First-principles data

model SiOCH: methylated a-SiO$_{2}$, 2.8 Si-CH$_{3}$ nm⁻², 1.4 OH nm⁻², Si2H6 adsorbed, 1.45 nm² cell / transition-state theory on HSE06-D3(BJ)//r²SCAN+rVV10 (remark: not checked against measurements; one patch of a glass that a learned potential made; the slab may have a lower form) / Arrhenius activation energy for molecular desorption (250 °C): 0.46 eV / lg(k$_{des}$/s⁻¹), molecular desorption, T = 150 °C: 9.7 / lg(k$_{des}$/s⁻¹), molecular desorption, T = 250 °C: 10.8 / lg(k$_{des}$/s⁻¹), molecular desorption, T = 350 °C: 11.5 / lg(k$_{des}$/s⁻¹), molecular desorption, T = 450 °C: 12.0